Calculated properties

According to r2SCAN + SOC, electrons in CdC6O4Cl2·3H2O (C2/c) (remark: The undoped crystal's own electrons and holes change the coefficient by 10 μV/K or more up to 10¹⁸ per cm³ at 900 K, and the second set's often at heavier doping and lower temperature too. Those values hang on the gap, and on giving electrons and holes the same relaxation time. r2SCAN usually makes a gap too narrow. HSE06 gives these bands a gap of 2.11 eV; The electrons are so heavy that they may hop rather than move in bands, which the calculation assumes) has a maximum PF/τ at 300 K of 5.4 ×10¹⁰ W/(m K² s), a maximum PF/τ at 600 K of 4.9 ×10¹⁰ W/(m K² s) and a maximum PF/τ at 900 K of 3.9 ×10¹⁰ W/(m K² s).
At the r2SCAN + SOC level, holes in GaO4V (Cmcm) shows a maximum PF/τ at 300 K of 6.9 ×10¹⁰ W/(m K² s), a maximum PF/τ at 600 K of 21 ×10¹⁰ W/(m K² s) and a maximum PF/τ at 900 K of 32 ×10¹⁰ W/(m K² s).
At the r2SCAN + SOC level, holes in sphalerite TeZn shows a maximum PF/τ at 300 K of 5.6 ×10¹⁰ W/(m K² s), a maximum PF/τ at 600 K of 16 ×10¹⁰ W/(m K² s) and a maximum PF/τ at 900 K of 32 ×10¹⁰ W/(m K² s).
At the r2SCAN + SOC level, electrons in Cu6S8TaV (P-4m2) (remark: The undoped crystal's own electrons and holes change the coefficient by 10 μV/K or more up to 10¹⁸ per cm³ at 900 K, and the second set's often at heavier doping and lower temperature too. Those values hang on the gap, and on giving electrons and holes the same relaxation time. r2SCAN usually makes a gap too narrow. HSE06 gives these bands a gap of 2.14 eV) shows a maximum PF/τ at 300 K of 7.6 ×10¹⁰ W/(m K² s), a maximum PF/τ at 600 K of 12 ×10¹⁰ W/(m K² s) and a maximum PF/τ at 900 K of 12 ×10¹⁰ W/(m K² s).